Computed values

| Crystal | Space group | Method | Bulk modulus B0 [GPa] |
|---|---|---|---|
| orthorhombic ordered In₀.₄Ga₀.₆N | Imm2 | GFN1-xTB (tight binding) | 90 |